First-principles data

We ran r2SCAN+rVV10 on AlN(0001), with three F for every four top Al atoms, after adsorbing 4.0 HF per nm² (1.00 nm² cell) (remark: a rebuilt layer, which a real surface needn't reach; from a provisional projection; the polar slab has an unscreened field) and found that its mean ICOHP of the intact back bonds to F before the modification (lifted surface Al bonded to 3 F of the added atoms) is -2.87 eV and its mean ICOHP of the intact back bonds to F after the modification (lifted surface Al bonded to 3 F of the added atoms) is -4.62 eV.